Computed values

compound & space group & functional & result \\
\hline
β-ruthenium tetraphosphide & - & r2SCAN meta-GGA & rms displacement along one axis at 0 K (Ru) 0.030 Å; rms displacement along one axis at 0 K (P) 0.042 Å \\
La3ZrSb5 & P63/mcm & r2SCAN+rVV10 & rms displacement along one axis at 0 K (La) 0.037 Å; rms displacement along one axis at 0 K (Zr) 0.037 Å; rms displacement along one axis at 0 K (Sb) 0.038 Å \\
LiSmP$_4$O$_{12}$ & C2/c & r2SCAN meta-GGA & rms displacement along one axis at 0 K (Li) 0.083 Å; rms displacement along one axis at 0 K (Sm) 0.032 Å; rms displacement along one axis at 0 K (P) 0.041 Å; rms displacement along one axis at 0 K (O) 0.059 Å \\
RbNdS$_2$ & R-3m & r2SCAN+rVV10 & rms displacement along one axis at 0 K (Rb) 0.051 Å; rms displacement along one axis at 0 K (Nd) 0.036 Å; rms displacement along one axis at 0 K (S) 0.053 Å \\
GdLu7O12 & I212121 & r2SCAN meta-GGA & rms displacement along one axis at 0 K (Gd) 0.029 Å; rms displacement along one axis at 0 K (Lu) 0.029 Å; rms displacement along one axis at 0 K (O) 0.053 Å \\
cobaltite (cobalt sulfarsenide) & - & r2SCAN meta-GGA & rms displacement along one axis at 0 K (Co) 0.035 Å; rms displacement along one axis at 0 K (As) 0.034 Å; rms displacement along one axis at 0 K (S) 0.042 Å \\
Ag2Sc2TiS6 & P-31m & r2SCAN meta-GGA & rms displacement along one axis at 0 K (Ag) 0.058 Å; rms displacement along one axis at 0 K (Sc) 0.047 Å; rms displacement along one axis at 0 K (Ti) 0.050 Å; rms displacement along one axis at 0 K (S) 0.051 Å \\
Sr$_2$Al(CO$_3$)F$_5$ & P2$_1$/c & r2SCAN meta-GGA & rms displacement along one axis at 0 K (Sr) 0.041 Å; rms displacement along one axis at 0 K (Al) 0.045 Å; rms displacement along one axis at 0 K (C) 0.052 Å; rms displacement along one axis at 0 K (O) 0.062 Å; rms displacement along one axis at 0 K (F) 0.064 Å \\
aluminum oxyhydroxide & Pmn2$_1$ & r2SCAN meta-GGA & rms displacement along one axis at 0 K (Al) 0.042 Å; rms displacement along one axis at 0 K (O) 0.049 Å; rms displacement along one axis at 0 K (H) 0.111 Å \\
spinel manganese dioxide & - & r2SCAN+U & rms displacement along one axis at 0 K (Mn) 0.035 Å; rms displacement along one axis at 0 K (O) 0.050 Å \\
Ra2H2Te & I4/mmm & r2SCAN+rVV10 & rms displacement along one axis at 0 K (Ra) 0.037 Å; rms displacement along one axis at 0 K (H) 0.151 Å; rms displacement along one axis at 0 K (Te) 0.044 Å \\
K2AgP & Cmcm & r2SCAN+rVV10 & rms displacement along one axis at 0 K (K) 0.067 Å; rms displacement along one axis at 0 K (Ag) 0.046 Å; rms displacement along one axis at 0 K (P) 0.058 Å \\
Dy$_3$CuSiS$_7$ & P6$_3$ & r2SCAN meta-GGA & rms displacement along one axis at 0 K (Dy) 0.035 Å; rms displacement along one axis at 0 K (Cu) 0.048 Å; rms displacement along one axis at 0 K (Si) 0.046 Å; rms displacement along one axis at 0 K (S) 0.050 Å \\
barium azide & P2$_1$/m & r2SCAN meta-GGA & rms displacement along one axis at 0 K (Ba) 0.041 Å; rms displacement along one axis at 0 K (N) 0.074 Å \\
monoclinic gadolinium tungstate & - & r2SCAN meta-GGA & rms displacement along one axis at 0 K (Gd) 0.031 Å; rms displacement along one axis at 0 K (W) 0.030 Å; rms displacement along one axis at 0 K (O) 0.059 Å \\
Ba$_4$SrF$_{10}$ & I4/m & r2SCAN meta-GGA & rms displacement along one axis at 0 K (Ba) 0.037 Å; rms displacement along one axis at 0 K (Sr) 0.041 Å; rms displacement along one axis at 0 K (F) 0.066 Å \\